DFT results

| crystal | symmetry | case | functional | E_vac − EF [eV] |
|---|---|---|---|---|
| SnGeTe3 | Ima2 | (010) slab, 6.3 Å film | HSE06 | 5.1 |